GW (G0W0 from HSE06) gives GeH4 in P212121 a computed E_gap of 9.5 eV.